Simulation summary

Compound; Space group; Case; Theory; Surface energy [J/m2]
Ga₂Pd₂Sr; P4/nmm; (103) slab; r2SCAN meta-GGA; 0.9
Ba₄O₃; R3̄m; (011̄8) slab; r2SCAN+rVV10; 0.4
CdMg₃Se₄; P4̄3m; (100) slab; r2SCAN meta-GGA; 0.7
AsC₂Ti₃; P6₃/mmc; (101̄0) slab; r2SCAN meta-GGA; 1.8
Ga₂GeTe; I4̄2d; (110) slab; r2SCAN meta-GGA; 0.6
Al2SiO5; Pnnm; (110) surface; r2SCAN meta-GGA; 0.8
ilmenite-type ZnSnO3; R-3; (0001) surface; r2SCAN meta-GGA; 0.6
Ga₃PdSr₂; P6̄m2; (0001) slab; r2SCAN meta-GGA; 0.9